Simulation summary

When Y2SiS (I41/amd) is calculated with DFT-r2SCAN, the average DOS within approximately ±0.2 eV of the Fermi level is 0.167 states/eV per atom.
We ran DFT-HSE06 on Sn substituting for Ga in In3GaBi4 (P-43m) (1 in 4) and found that its average DOS within approximately ±0.4 eV of the Fermi level is 0.375 states/eV per atom.
We ran optB88-vdW on the (1 1 0) surface plane of tetragonal Ta8Ni (No. 139) (d_slab = 6.7 Å) and found that its average DOS within approximately ±0.2 eV of the Fermi level is 1.218 states/eV per atom.
We ran r2SCAN+rVV10 on the Li_Ta defect in trigonal TaSi2 (No. 153) (sublattice concentration 1/9) and found that its average DOS within approximately ±0.4 eV of the Fermi level is 0.257 states/eV per atom.
When cubic V12AlSn3 (No. 202) is calculated with optB88-vdW (remark: doubtful: it includes the strain energy of another functional's geometry), the ΔEf is -0.08 eV per atom.
We ran PET-OMat-S (machine-learned potential) on tetragonal CoAg2Al2 (No. 107) and found that its lowest optical phonon frequency at Γ (imaginary shown as negative) is 71.19 1/cm.
We ran DFT-r2SCAN on monoclinic Au4Cu5Zn (No. 12) and found that its ΔEf is -0.08 eV per atom.
When triclinic Y2Cu2P3 (No. 2) is calculated with HISS (remark: doubtful: the average over energy may be far from the value at the Fermi level itself, and can even change the other way), the average DOS within approximately ±0.4 eV of the Fermi level is 0.035 states/eV per atom.
When Cu substituting for Si in In2Si2O7 (Fd-3m) (1 in 8) is calculated with OFR2, the net magnetic moment of the simulation cell (spin only) is 1 μ_B and the largest single-site spin moment (m_max) is 0.409 μ_B.
We ran HSEsol on the (1 0 1) surface plane of tetragonal Hf5Ru4Zn (No. 123) (d_slab = 12.6 Å) and found that its computed band gap is 0.00 eV.
When CaV2O5 (P21/m) is calculated with DFT-PBEsol, the largest single-site spin moment (m_max) is 0.691 μ_B.
We ran TM on a (11-20) film of LaAgPb (about 7 Å thick, with gold in place of the outermost silver) and found that its workfunction is 3.73 eV.
When the (10-10) surface of MgPdGa (P-62m) (21.3 Å film) is calculated with DFT-HSE06, the average DOS within approximately ±0.2 eV of the Fermi level is 0.280 states/eV per atom.
We ran DFT-HSE06 on W substituting for Mg in bridgmanite (MgSiO3) (Pnma) (1 in 8) and found that its substitution energy E_sub is 8.04 eV.
We ran DFT-PBEsol on the (1 0 0) surface plane of monoclinic Ir3Se2Te4 (No. 12) (d_slab = 9.7 Å) and found that its average DOS within approximately ±0.2 eV of the Fermi level is 0.543 states/eV per atom.
When the Bi_In defect in orthorhombic InS (25% Bi-doped) is calculated with DFT-PBEsol, the unit-cell parameter a is 4.482 Å, the cell parameter along the b axis is 11.19 Å, the c-axis lattice parameter is 3.925 Å, the mean dopant-site bond length (CN = 4) is 2.813 Å and the lattice volume change on a per-atom basis is 4.136 %.
When the (11-20) surface plane of trigonal CsRhSe2 (No. 164) (d_slab = 11.6 Å) is calculated with r2SCAN+D3(BJ)-ATM, the computed band gap is 0.55 eV.
We ran DFT-HSE06 on orthorhombic LiCdTi2Al2Ga2 (No. 42) and found that its average DOS within approximately ±0.4 eV of the Fermi level is 0.297 states/eV per atom and its ΔH_mix relative to CdTiAlGa (Pmm2) and LiTiAlGa (Pmm2) is 6.752 meV atom⁻¹.
We ran HISS on monoclinic RhPt2Sn4 (No. 12) and found that its average DOS within approximately ±0.4 eV of the Fermi level is 0.274 states/eV per atom.
When a (001) film of MgY2Se3 (film thickness ~9 Å, plane indexed on the ordered lattice, Dy replacing the outermost Y atoms) is calculated with DFT (LDA), the magnetization M is 1.45 μ_B/atom.
We ran mBEEF on monoclinic Zr2B (No. 12) and found that its average DOS within approximately ±0.4 eV of the Fermi level is 0.686 states/eV per atom.
We ran DFT (LDA) on the (0 0 1) surface plane of tetragonal PdTeI (No. 131) (d_slab = 5.6 Å) and found that its workfunction is 5.14 eV.
When the Sb_Se defect (site 2 of 3) in monoclinic Ba6SSe5 (No. 12) (sublattice concentration 1/20) is calculated with r2SCAN+D3(BJ) (remark: doubtful: it includes the strain energy of another functional's geometry), the substitution energy E_sub is 3.51 eV.
When the (1 0 0) surface plane of tetragonal Co2PtSi2 (No. 127) (d_slab = 16.5 Å) is calculated with DFT-r2SCAN (remark: doubtful: a missing or small moment may come from starting with too little spin, or none), the surface formation energy is 2.11 J m⁻².